Computed values

- La2Si (Pnma): r²SCAN lanthanum 5d density of states at the Fermi energy per eV per lanthanum atom 0.57, lanthanum 4f density of states at the Fermi energy per eV per lanthanum atom 0.068, silicon 3p density of states at the Fermi energy per eV per silicon atom 0.17
- Fe4Pd5 (P63/mcm): r²SCAN iron 3d density of states at the Fermi energy per eV per iron atom 0.88, palladium 4d density of states at the Fermi energy per eV per palladium atom 0.25
- Tc$_{2}$NiTlO$_{8}$ (C2/m): r²SCAN+U thallium 6s density of states at the Fermi energy per eV per thallium atom 0.006, thallium 6p density of states at the Fermi energy per eV per thallium atom 0.077, nickel 3d density of states at the Fermi energy per eV per nickel atom 0.35, technetium 4d density of states at the Fermi energy per eV per technetium atom 0.89, oxygen 2p density of states at the Fermi energy per eV per oxygen atom 0.20
- Al$_{4}$Au$_{4}$Y$_{3}$ (Immm): r²SCAN yttrium 4d density of states at the Fermi energy per eV per yttrium atom 0.95, gold 5d density of states at the Fermi energy per eV per gold atom 0.072, aluminum 3p density of states at the Fermi energy per eV per aluminum atom 0.33
- Ti$_{2}$Te$_{3}$ (P2$_{1}$/m): r²SCAN+rVV10 titanium 3d density of states at the Fermi energy per eV per titanium atom 0.95, tellurium 5s density of states at the Fermi energy per eV per tellurium atom 0.006, tellurium 5p density of states at the Fermi energy per eV per tellurium atom 0.079
- MoW$_{6}$V (P4/mmm): r²SCAN vanadium 3d density of states at the Fermi energy per eV per vanadium atom 0.54, tungsten 5d density of states at the Fermi energy per eV per tungsten atom 0.28, molybdenum 4d density of states at the Fermi energy per eV per molybdenum atom 0.31
- AgCu$_{4}$ (Pmmn): r²SCAN copper 3d density of states at the Fermi energy per eV per copper atom 0.094, silver 4d density of states at the Fermi energy per eV per silver atom 0.040
- Pt$_{5}$IrLa$_{6}$ (C2/m): r²SCAN lanthanum 5d density of states at the Fermi energy per eV per lanthanum atom 0.54, lanthanum 4f density of states at the Fermi energy per eV per lanthanum atom 0.067, iridium 5d density of states at the Fermi energy per eV per iridium atom 0.097, platinum 5d density of states at the Fermi energy per eV per platinum atom 0.054
- Al$_{2}$RhSc (Pnma): r²SCAN scandium 3d density of states at the Fermi energy per eV per scandium atom 0.54, rhodium 4d density of states at the Fermi energy per eV per rhodium atom 0.24, aluminum 3p density of states at the Fermi energy per eV per aluminum atom 0.20
- Bi$_{2}$Pd$_{8}$Se (C2/m): r²SCAN palladium 4d density of states at the Fermi energy per eV per palladium atom 0.31, bismuth 6s density of states at the Fermi energy per eV per bismuth atom 0.068, bismuth 6p density of states at the Fermi energy per eV per bismuth atom 0.38, selenium 4p density of states at the Fermi energy per eV per selenium atom 0.40
- Bi$_{2}$CuPd$_{8}$ (C2/m): r²SCAN palladium 4d density of states at the Fermi energy per eV per palladium atom 0.37, copper 3d density of states at the Fermi energy per eV per copper atom 0.12, bismuth 6s density of states at the Fermi energy per eV per bismuth atom 0.12, bismuth 6p density of states at the Fermi energy per eV per bismuth atom 0.43
- La2Co2GaC (Immm): r²SCAN lanthanum 5d density of states at the Fermi energy per eV per lanthanum atom 0.65, lanthanum 4f density of states at the Fermi energy per eV per lanthanum atom 0.061, cobalt 3d density of states at the Fermi energy per eV per cobalt atom 0.53, gallium 4s density of states at the Fermi energy per eV per gallium atom 0.007, gallium 4p density of states at the Fermi energy per eV per gallium atom 0.37, carbon 2p density of states at the Fermi energy per eV per carbon atom 0.15
- SnHgCu$_{2}$TeSe$_{3}$ (Cm): r²SCAN+rVV10 selenium 4p density of states at the Fermi energy per eV per selenium atom 0.017
- Zn$_{5}$PdY$_{2}$ (Cmcm): r²SCAN yttrium 4d density of states at the Fermi energy per eV per yttrium atom 0.85, palladium 4d density of states at the Fermi energy per eV per palladium atom 0.14, zinc 3d density of states at the Fermi energy per eV per zinc atom 0.008
- Zr3O (R-3c): r²SCAN zirconium 4d density of states at the Fermi energy per eV per zirconium atom 0.41, oxygen 2p density of states at the Fermi energy per eV per oxygen atom 0.020
- Au$_{2}$MgY (Fm$\bar{3}$m): r²SCAN yttrium 4d density of states at the Fermi energy per eV per yttrium atom 0.93, gold 5d density of states at the Fermi energy per eV per gold atom 0.071
- beta-Ni$_{3}$Sb: r²SCAN nickel 3d density of states at the Fermi energy per eV per nickel atom 0.63, antimony 5s density of states at the Fermi energy per eV per antimony atom 0.046, antimony 5p density of states at the Fermi energy per eV per antimony atom 0.31
- Ga$_{4}$V$_{8}$CN$_{3}$ (P$\bar{3}$m1): r²SCAN vanadium 3d density of states at the Fermi energy per eV per vanadium atom 1.22, gallium 4s density of states at the Fermi energy per eV per gallium atom 0.024, gallium 4p density of states at the Fermi energy per eV per gallium atom 0.11, carbon 2p density of states at the Fermi energy per eV per carbon atom 0.042, nitrogen 2p density of states at the Fermi energy per eV per nitrogen atom 0.097
- Cu$_{3}$Sr$_{2}$O$_{2}$Se$_{2}$ (I4/mmm): r²SCAN strontium 4d density of states at the Fermi energy per eV per strontium atom 0.027, copper 3d density of states at the Fermi energy per eV per copper atom 0.29, oxygen 2p density of states at the Fermi energy per eV per oxygen atom 0.057, selenium 4p density of states at the Fermi energy per eV per selenium atom 0.35
- SnZrLa (P4/nmm): r²SCAN lanthanum 5d density of states at the Fermi energy per eV per lanthanum atom 0.61, lanthanum 4f density of states at the Fermi energy per eV per lanthanum atom 0.059, zirconium 4d density of states at the Fermi energy per eV per zirconium atom 0.61, tin 5s density of states at the Fermi energy per eV per tin atom 0.008, tin 5p density of states at the Fermi energy per eV per tin atom 0.22
- Zn$_{2}$Ir$_{2}$Ba (I4/mmm): r²SCAN barium 5d density of states at the Fermi energy per eV per barium atom 0.13, iridium 5d density of states at the Fermi energy per eV per iridium atom 0.28, zinc 3d density of states at the Fermi energy per eV per zinc atom 0.008
- Hg$_{4}$CaF$_{12}$ (I4/mmm): r²SCAN calcium 3d density of states at the Fermi energy per eV per calcium atom 0.004, mercury 5d density of states at the Fermi energy per eV per mercury atom 0.46, fluorine 2p density of states at the Fermi energy per eV per fluorine atom 0.28
- Mg6In5 (Cmmm): r²SCAN indium 5s density of states at the Fermi energy per eV per indium atom 0.11, indium 5p density of states at the Fermi energy per eV per indium atom 0.48
- PtCrTi$_{2}$ (P4/mmm): r²SCAN titanium 3d density of states at the Fermi energy per eV per titanium atom 0.48, chromium 3d density of states at the Fermi energy per eV per chromium atom 0.54, platinum 5d density of states at the Fermi energy per eV per platinum atom 0.23